First-principles data

Compound & Functional & Mo-O distance in the transition state (breaking bond) [Å] & Magnitude of the transition state's imaginary frequency (rigid slab) [cm-1] & Net Bader charge on the adsorbate in the transition state [e] & Zero-point correction to the forward barrier [eV] \\
\hline
MoO(OH)Cl2* → MoOCl2* + OH* on Mo(111) & rev-vdW-DF2 & 2.61 & 311 & -1.96 & -0.04 \\